Computed values

| Crystal | Space group | Case | Method | Remark | Result |
|---|---|---|---|---|---|
| Ba2TiRuO6 | Fm-3m, cubic | - | GGA-PBEsol | - | volume 12.5 Å³ per atom |
| Sc2Zn3Si | Fmmm | neutral Si vacancy, 36-atom cell | r²SCAN | - | mean outward shift of the defect site's first shell of neighbours -0.091 Å; largest shift of a host atom 0.233 Å |
| CaAg2Sn | Pmmn, orthorhombic | Hf atom occupying a Ca lattice site, 1 in 8 | r²SCAN | - | substitution energy 1.80 eV |
| Pt5Ni7 | C2/m | (001) surface, 5.5 Å film | PBEsol+DMFT | - | largest lasting moment of a d shell in the paramagnet 0.872 μB; largest instantaneous moment of a d shell 1.060 μB; mass enhancement of the quasiparticles 4.225 |
| Ba2Pt4Ga3Sb | C222 | Ag substituting for Pt (site 1 of 3), 1 in 12 | r2SCAN+SOC | - | density of states within about 0.4 eV of the Fermi level 0.395 states/eV per atom |
| TiRh5Zn2 | I4/mmm | (100) surface, 9.8 Å film | HSE06 | - | density of states within about 0.2 eV of the Fermi level 0.499 states/eV per atom |
| CrRu3 | P-6m2 | Mo substituting for Cr, 1 in 9 | MS-PBEl | doubtful: it includes the strain energy of another functional's geometry | substitution energy -0.31 eV |
| MgZr2 | - | slab model of the (10-11) surface, about 14 Å thick | r²SCAN | - | work function 3.74 eV |
| ScZr2InN | P4/mmm, tetragonal | neutral Zr vacancy, 30-atom cell | GGA-PBEsol | - | density of states within about 0.4 eV of the Fermi level 0.556 states/eV per atom |
| YS2 | P2_1/c, monoclinic | (001) surface, 11.6 Å film | HSE06 | - | electron affinity 3.58 eV |
| ZnGeO3 | Pnma | Ag substituting for Zn, 1 in 8 | HSE06 | doubtful | calculated widest gap near the Fermi level 1.902 eV |
| BaIr2As2 | I4/mmm, tetragonal | (101) surface, 15.4 Å film | HSE06 | doubtful: it includes the strain energy of another functional's geometry | surface energy 0.81 J/m² |
| Mg3Y3Au2Cu | P31m | neutral Cu-on-Mg antisite, 27-atom cell, from the pure elements | PET-MAD-S 1.6 (machine-learned potential) | - | defect formation energy 0.44 eV |
| MgTiCuIn | P4mm, tetragonal | (110) surface, 6.4 Å film | BEEF-vdW | - | work function 4.08 eV |
| ScPdSi | Pnma, orthorhombic | - | MS0 | doubtful: it includes the strain energy of another functional's geometry | energy of formation -0.97 eV per atom |
| ordered Mg0.25Cd0.5Zn0.25S | I-4, tetragonal | neutral Zn-on-Mg antisite defect, 32-atom cell, from the pure elements | r²SCAN | - | defect formation energy 1.38 eV |
| Hf3MnIr2 | P4/mmm, tetragonal | (110) surface, 6.9 Å film | HSE06 | - | calculated band gap 0.00 eV |
| orthorhombic SrCuO2 | - | Se atom occupying a Cu lattice site, 1 in 8 | PBEsol+DMFT | - | largest lasting moment of a d shell in the paramagnet 0.809 μB; largest instantaneous moment of a d shell 0.929 μB |
| ZrAuGa2 | P4/mmm, tetragonal | Li atom occupying a Ga lattice site, 1 in 16 | r²SCAN | doubtful | substitution energy 0.11 eV |
| NbTi2C3 | P-3m1 | (11-20) surface, 9.2 Å film | HSEsol | doubtful: it includes the strain energy of another functional's geometry | surface energy 4.08 J/m² |
| Y3CoTe | P2_1/m, monoclinic | (110) surface, 6.9 Å film | LDA | - | density of states within about 0.2 eV of the Fermi level 1.105 states/eV per atom |
| SnAs2Te4 | C2/m, monoclinic | - | mBJ | - | calculated band gap 0.32 eV |
| Sc4Ir3RhPt4Zn4 | P-43m, cubic | - | PET-OMat-S (machine-learned potential) | - | bulk modulus 161 GPa |
| Pt3Cu4 | C2/m, monoclinic | (100) surface, 10.4 Å film | HSE12s | - | calculated band gap 0.00 eV |
| ZrNi2Si2 | P4/nmm, tetragonal | Hf atom occupying a Zr lattice site, 1 in 8 | r²SCAN | - | substitution energy 0.36 eV |
| K2BaTa3O9 | P-3m1, trigonal | neutral K vacancy, 30-atom cell | r2SCAN+SOC | - | density of states within about 0.4 eV of the Fermi level 0.122 states/eV per atom |
| Ti4Nb4Mo4CoCu3 | P-43m | - | GGA-PBEsol | - | density 8.269 g/cm³; mean distance to the nearest neighbour 2.676 Å; lattice constant a 6.217 Å; mean distance from Co to its 8 nearest neighbours 2.665 Å; mean distance from Cu to its 8 nearest neighbours 2.701 Å |
| ordered Zr0.5Ti0.5O2 | I4_1md, tetragonal | (110) surface, 7.1 Å film | GGA-PBEsol | - | electron affinity 4.87 eV |
| Cs2CaClI3 | Immm, orthorhombic | (010) surface, 9.1 Å film | vdW-DF-C09 | - | ionization potential 4.96 eV |
| MgHfZn2 | Fm-3m, cubic | Ga atom occupying a Zn lattice site, 1 in 16 | GGA-PBEsol | - | density of states within about 0.4 eV of the Fermi level 0.378 states/eV per atom |
| ordered Ga2.5Al0.5N2P | P3, trigonal | C atom occupying a N lattice site (next to 1 Al and 3 Ga), 1 in 12 | HSE06 | - | calculated widest gap near the Fermi level 1.553 eV; calculated gap between filled and empty levels 0.000 eV |
| MnRuIrGa | R3m, rhombohedral | neutral Mn vacancy, 32-atom cell | r²SCAN | - | density of states within about 0.4 eV of the Fermi level 0.554 states/eV per atom; spin polarisation near the Fermi level 11.26 %; net spin moment of the cell 3.104 μB; largest spin moment on one atom 3.417 μB |